Simulation summary

monoclinic hafnium(IV) oxide [No. 14], Ti_Hf-F_O pair, charge 0, spin 1/2, on the O site with 3 Hf at a mean 2.08 Å, about C1 symmetry, nucleus: Ti with 6 O at 2.00 to 2.32 Å and 1 F at 2.21 Å, part of the defect and with the most spin; hybrid DFT (HSE06) (remark: not checked against measurements; the sign means little, as η is near 1); e²qQ/h of ⁴⁷Ti: -48.9 MHz; quadrupolar asymmetry parameter ηQ: 0.95